Simulation summary

P diffusion in fcc Rh (bulk) was studied in RPBE (remark: the same calculation in r2SCAN missed its lab check), where its relative energy of substitutional P, referenced to the most stable P state there equals 0.00 eV, its relative energy of the substitutional P–vacancy pair on Rh sites, referenced to the most stable P state there equals 1.25 eV and its energy difference between the P interstitial or interstitialcy and the most stable state of P there equals 0.80 eV.
phosphorus interfacial diffusion at the coincidence-lattice interface of Cu(111) against N-terminated WC-type TaN(0001) (surface cell ratio 4:3, misorientation 30°, ε1 = -0.6% and ε2 = -0.6% in TaN) was studied in r2SCAN (remark: this method missed its lab check; an idealized interface), where its relative energy of substitutional P, referenced to the most stable P state there equals 0.00 eV and its relative energy of the substitutional P–vacancy pair on Cu sites, referenced to the most stable P state there equals 0.23 eV.